HSE06 on r²SCAN geometries run on a-InGaZnO4 (low density, 4.75 g/cc), Ga atom (bonded to 4 O at 1.83 to 1.86 Å), no defects, quench #7 (remark: such values missed their lab check; a learned potential made the glass) finished: quadrupole coupling C_Q of ⁷¹Ga = 9.6 MHz